Calculated properties

aqueous reaction with reactants HF and Ge(GeH3)4 and products GeF(GeH3)3 and GeH4, pure water as a continuum only, non-dissociated solutes at 1 mol/L
functional: ωB97M-V/SMD//B3LYP-D4
remark: checked against only a few measurements; the continuum hydrates HF too weakly
reaction free energy at 25 °C: -11.3 kJ mol⁻¹
change in electronic energy on reaction: 2.6 kJ mol⁻¹

step Si(CH3)3(OSi(OH)3) + NH2OH → Si(CH3)3(ONH2) + Si(OH)4 in aqueous medium, pure water as a continuum only, non-dissociated solutes at 1 mol/L
functional: PBE0-D3(BJ)/SMD//B3LYP-D4
remark: checked against only a few measurements
reaction free energy at 25 °C: 17.8 kJ mol⁻¹

aqueous reaction with reactants NH3 and Ge(OH)3(OSiH3) and products SiH3(OH) and Ge(OH)3(NH2), pure water as a continuum only, non-dissociated solutes at 1 mol/L
functional: ωB97M-V/SMD//B3LYP-D4
remark: checked against only a few measurements
reaction free energy at 25 °C: 22.6 kJ mol⁻¹
change in electronic energy on reaction: 25.0 kJ mol⁻¹

aqueous-phase reaction [Al(OH)3(NH2)]⁻ + H2O2 → [Al(OH)3(OOH)]⁻ + NH3, pure water as a continuum only, non-dissociated solutes at 1 mol/L
functional: ωB97M-V/C-PCM//B3LYP-D4
remark: checked against only a few measurements
reaction free energy at 25 °C: -72.7 kJ mol⁻¹

the aqueous reaction S(O)2(OH)(OOH) + SiH(SiH3)3 → H2SO4 + SiH(SiH3)2(OSiH3), undissociated molecules at 1 mol/L in pure water, no explicit solvent
functional: ωB97M-V/C-PCM//B3LYP-D4
remark: checked against only a few measurements
reaction free energy at 25 °C: -501.2 kJ mol⁻¹

aqueous reaction with reactants CH3C(O)OOH and SiH2(OH)(SiH2SiH3) and products CH3COOH and SiH2(OH)(OSiH2SiH3), pure water as a continuum only, non-dissociated solutes at 1 mol/L
functional: ωB97M-V/C-PCM//B3LYP-D4
remark: checked against only a few measurements
reaction free energy at 25 °C: -527.2 kJ mol⁻¹

aqueous reaction with reactants H2O2 and Si(SiH3)3(OSiH3) and products H2O and Si(SiH3)2(OSiH3)2, pure water as a continuum only, non-dissociated solutes at 1 mol/L
functional: PBE0-D3(BJ)/SMD//B3LYP-D4
remark: checked against only a few measurements
reaction free energy at 25 °C: -489.6 kJ mol⁻¹

reaction H2O + Si(OSiH3)3(OP(O)(OH)2) → Si(OH)(OSiH3)2(OP(O)(OH)2) + SiH3(OH) in water, pure water as a continuum only, non-dissociated solutes at 1 mol/L
functional: r2SCAN-D4/SMD//B3LYP-D4
remark: checked against only a few measurements
reaction free energy at 25 °C: 0.5 kJ mol⁻¹

formation of AlF2(OH)(H2O) and Al(OH)3(H2O) from HF and Al(OH)2(OAlF(OH)(H2O))(H2O) in aqueous solution, pure water as a continuum only, non-dissociated solutes at 1 mol/L
functional: ωB97M-V/SMD//B3LYP-D4
remark: checked against only a few measurements; the continuum hydrates HF too weakly
reaction free energy at 25 °C: -19.5 kJ mol⁻¹
change in electronic energy on reaction: -2.6 kJ mol⁻¹

aqueous reaction with reactants Si(CH3)3(OSiH3) and NH3 and products Si(CH3)3(NH2) and SiH3(OH), pure water as a continuum only, non-dissociated solutes at 1 mol/L
functional: LC-ωPBE-D3(BJ)/SMD//B3LYP-D4
remark: checked against only a few measurements
reaction free energy at 25 °C: 59.7 kJ mol⁻¹

aqueous reaction with reactants CH3C(O)OOH and Si(SiH3)3(SiH2OH) and products CH3COOH and Si(SiH3)3(OSiH2OH), pure water as a continuum only, non-dissociated solutes at 1 mol/L
functional: PBE0-D3(BJ)/SMD//B3LYP-D4
remark: checked against only a few measurements
reaction free energy at 25 °C: -473.3 kJ mol⁻¹

aqueous reaction with reactants HF and Si(SiH3)2(OSiH3)2 and products SiF(SiH3)(OSiH3)2 and SiH4, pure water as a continuum only, non-dissociated solutes at 1 mol/L
functional: DLPNO-CCSD(T)/CBS//B3LYP-D4 plus ωB97M-V/SMD solvation
remark: checked against only a few measurements; the continuum hydrates HF too weakly
reaction free energy at 25 °C: -158.7 kJ mol⁻¹

formation of Al(OH)2(NH2)(H2O) and Al(OH)3(H2O) from NH3 and Al(OH)2(OAl(OH)2(H2O))(H2O) in aqueous solution, pure water as a continuum only, non-dissociated solutes at 1 mol/L
functional: ωB97M-V/SMD//B3LYP-D4
remark: checked against only a few measurements
reaction free energy at 25 °C: 10.4 kJ mol⁻¹
change in electronic energy on reaction: 21.8 kJ mol⁻¹

reaction H3PO4 + Ti(OH)3(OHf(OH)3) → P(O)(OH)2(OHf(OH)3) + Ti(OH)4 in water, pure water as a continuum only, non-dissociated solutes at 1 mol/L
functional: ωB97M-V/C-PCM//B3LYP-D4
remark: checked against only a few measurements
reaction free energy at 25 °C: -2.4 kJ mol⁻¹

aqueous reaction with reactants H2O and GeF3(GeH3) and products GeH4 and GeF3(OH), pure water as a continuum only, non-dissociated solutes at 1 mol/L
functional: LC-ωPBE-D3(BJ)/SMD//B3LYP-D4
remark: checked against only a few measurements
reaction free energy at 25 °C: 27.6 kJ mol⁻¹

aqueous reaction HF + [Si(OH)3(OGa(OH)3)]⁻ → Si(OH)4 + [GaF(OH)3]⁻, pure water as a continuum only, non-dissociated solutes at 1 mol/L
functional: LC-ωPBE-D3(BJ)/SMD//B3LYP-D4
remark: checked against only a few measurements; the continuum hydrates HF too weakly; continuum solvation is poor at so high a charge
reaction free energy at 25 °C: -34.6 kJ mol⁻¹